Simulation summary

r2SCAN+rVV10 run on Ba5Sb4 in Cmce, orthorhombic finished: E_f = -1.32 eV atom⁻¹
hybrid DFT (HSE06) run on MgZnSi2P4 in I-4 finished: phonon thermal conductivity in the direction of highest conductivity at 300 K from HSE06 Boltzmann transport calculations = 19.58 W/m-K
PBEsol+DMFT at 600 K with no U on the anions run on kanonaite (MnAlSiO5) finished: threshold energy hν for an absorption coefficient of 5 per μm (insulator, DMFT) = 4.6 eV, DMFT absorption coefficient at 633 nm = 0.0 per μm, reflectivity at 633 nm (DMFT) = 9 %, E_g (paramagnetic, DMFT optics) = 2.3 eV, DMFT-calculated solar absorptivity of the insulator at a film thickness of 200 nm = 11 %
DFT (r2SCAN) run on CrFeSi2 in P2_1, monoclinic finished: shear modulus = 134 GPa, elastic modulus (E) = 323 GPa
DFT (r2SCAN) run on Ni2V4O9 in Cc, monoclinic finished: E_f = -2.26 eV atom⁻¹
r2SCAN+rVV10 run on Zn2TeS in Cm finished: shear modulus = 30 GPa, elastic modulus (E) = 77 GPa
hybrid DFT (HSE06) run on Nd3NTe3 in Pnma, orthorhombic finished: E_f = -1.69 eV atom⁻¹
r2SCAN+rVV10 run on SnSiO3 in P2/c, monoclinic finished: E_f = -2.38 eV atom⁻¹
r2SCAN+rVV10 run on BaGa2Se4 in Cccm, orthorhombic, (010) slab finished: E_surf = 0.52 J/m2
r2SCAN+U run on Ti2VO4 in C2/m, monoclinic finished: mean linear CTE at 300 K (r2SCAN+U, full QHA) = 6.0 10⁻⁶/K, degree of cancellation of the positive thermal expansivity contribution by negative-γ phonon modes at T = 300 K (Hubbard-corrected r2SCAN) = 3 %
DFT (r2SCAN) run on orthorhombic Ba2SiO4 finished: mass density = 5.44 g/cc, decomposition energy (negative if stable) = -76 meV per atom, cohesive energy E_c = 6.12 eV atom⁻¹ [observed: density 5.48 g/cm³ (Eu2+-activated phosphor)]
DFT (r2SCAN) run on lanarkite-type Pb2MoO5 finished: mass density = 7.01 g/cc, decomposition energy (negative if stable) = -4 meV per atom, cohesive energy E_c = 4.98 eV atom⁻¹ [observed: density 7.1 g/cm³ (single crystal)]